Calculated properties

When the Nb-In pair (Nb_Sn–In_Sn) in rutile O2Sn (in its lowest form at each charge) is calculated with r2SCAN meta-GGA (remark: not checked against measurements), the lowest principal value of the elastic dipole (positive if it expands the crystal) (charge 0) is 1.9 eV, the middle principal value of the elastic dipole (positive if it expands the crystal) (charge 0) is 1.9 eV and the highest principal value of the elastic dipole (positive if it expands the crystal) (charge 0) is 3.5 eV.
We ran HSEsol on the Y-Nb pair (Y_Zr–Nb_Zr) in monoclinic O2Zr (in its lowest form at each charge) (remark: the supercell may bias an open shell's anisotropy; not checked against measurements) and found that its lowest principal value of the elastic dipole (positive if it expands the crystal) (charge -1, Fermi level at the valence band top) is 3.5 eV, its middle principal value of the elastic dipole (positive if it expands the crystal) (charge -1, Fermi level at the valence band top) is 4.6 eV and its highest principal value of the elastic dipole (positive if it expands the crystal) (charge -1, Fermi level at the valence band top) is 8.9 eV.
When the Ti-Be pair (Ti_Ga–Be_Ga) in monoclinic Ga2O3 (in its lowest form at each charge) is calculated with DD-r²SCAN (remark: not checked against measurements), the lowest principal value of the elastic dipole (positive if it expands the crystal) (charge 0) is -9.5 eV, the middle principal value of the elastic dipole (positive if it expands the crystal) (charge 0) is -7.4 eV and the highest principal value of the elastic dipole (positive if it expands the crystal) (charge 0) is -6.0 eV.
We ran DD-r²SCAN on the K-Ga pair (K_i–Ga_Si) in α-quartz O2Si (in its lowest form at each charge) (remark: the supercell may bias an open shell's anisotropy; depends on the cell's size; not checked against measurements) and found that its lowest principal value of the elastic dipole (positive if it expands the crystal) (charge +1, Fermi level at the valence band top) is 1.9 eV, its middle principal value of the elastic dipole (positive if it expands the crystal) (charge +1, Fermi level at the valence band top) is 10.0 eV and its highest principal value of the elastic dipole (positive if it expands the crystal) (charge +1, Fermi level at the valence band top) is 16.8 eV.
When the In-B pair (In_Ga–B_Ga) in alpha-GaN (in its lowest form at each charge) is calculated with HSE06 hybrid DFT (remark: not checked against measurements), the lowest principal value of the elastic dipole (positive if it expands the crystal) (charge 0) is -8.7 eV, the middle principal value of the elastic dipole (positive if it expands the crystal) (charge 0) is -8.1 eV and the highest principal value of the elastic dipole (positive if it expands the crystal) (charge 0) is -7.0 eV.
When B on Si's site next to Ge on Si's site in β-Si3N4 (P63/m) (in its lowest form at each charge) is calculated with r2SCAN meta-GGA (remark: not checked against measurements), the lowest principal value of the elastic dipole (positive if it expands the crystal) (charge -1, Fermi level at the valence band top) is -5.2 eV, the middle principal value of the elastic dipole (positive if it expands the crystal) (charge -1, Fermi level at the valence band top) is -4.2 eV and the highest principal value of the elastic dipole (positive if it expands the crystal) (charge -1, Fermi level at the valence band top) is -4.1 eV.
When the vacancy-Ca pair (V_O–Ca_Hf) in monoclinic HfO2 (P21/c) (in its lowest form at each charge) is calculated with r2SCAN meta-GGA (remark: not checked against measurements), the lowest principal value of the elastic dipole (positive if it expands the crystal) (charge 0) is 6.0 eV, the middle principal value of the elastic dipole (positive if it expands the crystal) (charge 0) is 7.2 eV and the highest principal value of the elastic dipole (positive if it expands the crystal) (charge 0) is 8.1 eV.
We ran r2SCAN meta-GGA on Mg on Cu's site next to a vacancy of O in Cu2O (Pn-3m) (in its lowest form at each charge) (remark: not checked against measurements) and found that its lowest principal value of the elastic dipole (positive if it expands the crystal) (charge -1, Fermi level at the valence band top) is -28.4 eV, its middle principal value of the elastic dipole (positive if it expands the crystal) (charge -1, Fermi level at the valence band top) is -23.1 eV and its highest principal value of the elastic dipole (positive if it expands the crystal) (charge -1, Fermi level at the valence band top) is -18.9 eV.
When the H-La pair (H_i–La_Zr) in ordered Hf0.5Zr0.5O2 (Pc) (an ordered alloy, in its lowest form at each charge) is calculated with HSE06 hybrid DFT (remark: not checked against measurements), the lowest principal value of the elastic dipole (positive if it expands the crystal) (charge 0) is 16.8 eV, the middle principal value of the elastic dipole (positive if it expands the crystal) (charge 0) is 20.1 eV and the highest principal value of the elastic dipole (positive if it expands the crystal) (charge 0) is 22.2 eV.
When the Zn-Te pair (Zn_Si–Te_Si) in c-Si (in its lowest form at each charge) is calculated with DD-r²SCAN, the lowest principal value of the elastic dipole (positive if it expands the crystal) (charge +1, Fermi level at the valence band top) is 4.6 eV, the middle principal value of the elastic dipole (positive if it expands the crystal) (charge +1, Fermi level at the valence band top) is 10.6 eV and the highest principal value of the elastic dipole (positive if it expands the crystal) (charge +1, Fermi level at the valence band top) is 11.8 eV.
We ran DD-r²SCAN on the Ti-O pair (Ti_Si–O_C) in 4H-CSi (in its lowest form at each charge) (remark: not checked against measurements) and found that its lowest principal value of the elastic dipole (positive if it expands the crystal) (charge +2, Fermi level at the valence band top) is -7.2 eV, its middle principal value of the elastic dipole (positive if it expands the crystal) (charge +2, Fermi level at the valence band top) is 5.5 eV and its highest principal value of the elastic dipole (positive if it expands the crystal) (charge +2, Fermi level at the valence band top) is 13.1 eV.
We ran HSE06 hybrid DFT on the H-Si pair (H_i–Si_Hf) in hafnon (HfO4Si) (in its lowest form at each charge) (remark: the supercell may bias an open shell's anisotropy; not checked against measurements) and found that its lowest principal value of the elastic dipole (positive if it expands the crystal) (charge +2, Fermi level at the valence band top) is -17.0 eV, its middle principal value of the elastic dipole (positive if it expands the crystal) (charge +2, Fermi level at the valence band top) is -5.9 eV and its highest principal value of the elastic dipole (positive if it expands the crystal) (charge +2, Fermi level at the valence band top) is 13.4 eV.